1. interstitial O near the a-SiO2/a-InGaZnO4 interface, 5.7 Å into the amorphous InGaZnO4 from interface 1, bonded to 1 In + 1 O + 1 Zn at charge +2, bonded to 2 Ga + 1 In + 1 Zn at charge -2: TASK (remark: one site in one model; the glass itself may hold the carrier; the defect moves or rebonds away from this site; not converged with the cell's size; an unsure charge correction; its depth differs with its charge; the same calculation in HSE06 missed its lab check) transition level above valence band of amorphous InGaZnO4 (+2/0) 0.25 eV